Simulation summary

rhombohedral Al6BAs7 [#160], neutral missing arsenic atom (site 4 of 7), 56-atom supercell by HLE16 (remark: doubtful) → net spin magnetisation per cell 1.003 Bohr magnetons
tetragonal Rh2Ta [#141] by MACE-MPA-0 (machine-learned potential) → formation energy -0.58 eV atom⁻¹